DFT results

| Crystal | Symmetry | Case | Functional | Remark | Result |
|---|---|---|---|---|---|
| La4Ti3O12 | R-3, rhombohedral | -0.8% biaxial strain in the (0001) plane | DFT (r2SCAN) | doubtful | hole effective mass (harmonic mean over directions) 1.485 m0 |
| C4Si | R3m, rhombohedral | -1.2% uniaxial strain along [0001] | DFT-PBEsol | - | hole effective mass (harmonic mean over directions) 0.555 m0; strain energy per atom 2.910 meV per atom; uniaxial normal stress (compression negative) -10.23 GPa |
| Kr | P6_3/mmc, hexagonal | - | r2SCAN+rVV10 | - | hole effective mass (harmonic mean over directions) 1.932 m0 |
| InGa4AlAs6 | Pmm2, orthorhombic | - | DFT (r2SCAN) | - | hole effective mass (harmonic mean over directions) 0.145 m0; median energy of optical transitions 4.331 eV |
| Na3InCl6 | R3, rhombohedral | - | hybrid DFT (HSE06) | doubtful | hole effective mass (harmonic mean over directions) 3.458 m0 |
| KYHfTiO6 | F-43m, cubic | at 4 GPa | mBJ | - | hole effective mass (harmonic mean over directions) 1.361 m0 |
| SrMg2O3 | Immm, orthorhombic | on the lattice of BaMg2O3 | DFT (r2SCAN) | - | hole effective mass (harmonic mean over directions) 0.947 m0 |
| Pb6S5Se | C2/m | - | DFT-PBEsol | doubtful | hole effective mass (harmonic mean over directions) 0.118 m0 |
| Lu3AlO6 | R3 | at 9 GPa | mBJ | doubtful | hole effective mass (harmonic mean over directions) 2.586 m0 |
| SrSnZr2O6 | R3, rhombohedral | - | DFT-PBEsol | doubtful: two programs disagree under PBEsol | hole effective mass (harmonic mean over directions) 1.474 m0 |
| C12H8AgN5O3 | C2, monoclinic | at 4 GPa | r2SCAN+D3(BJ)-ATM | doubtful | hole effective mass (harmonic mean over directions) 3.924 m0 |
| RbTlSc2Se4 | P-6m2, hexagonal | - | GAM | - | hole effective mass (harmonic mean over directions) 0.585 m0; modulus of rigidity (Hill average) 20.40 GPa; VRH Young's modulus 51.60 GPa; C11 65.59 GPa; C12 22.94 GPa |